{"compound": "UCs2I6", "space_group": "Fm-3m", "method": "rMS-RPBEl", "remark": "doubtful", "computed band gap [eV]": 0.00}
{"compound": "Ti3HfC2N2", "space_group": "P4mm", "method": "HISS", "N(E) within ~0.2 eV of E_F [states/eV per atom]": 0.202}
{"compound": "Al2CoTeO8", "space_group": "Cmmm", "system": "(100) face, 9.2 Å film", "method": "r²SCAN", "surface formation energy [J/m²]": 1.99}
{"compound": "Sc5Si3", "space_group": "P63/mcm", "system": "bismuth atom occupying a scandium lattice site (8-fold site), 5% Bi", "method": "AM05", "N(E) within ~0.4 eV of E_F [states/eV per atom]": 0.703}